Calculated properties

Calculations on BiI2Br [C2/m] with DFT-HSE06 yield a calculated VBM–CBM gap of 2.2 eV.